Σ9 (771)/(-5-57)[1-10] asymmetric tilt grain boundary in diamond-cubic C | HSE (remark: not checked against measurements; a lower structure may exist) | work of separation: 7.60 J/m2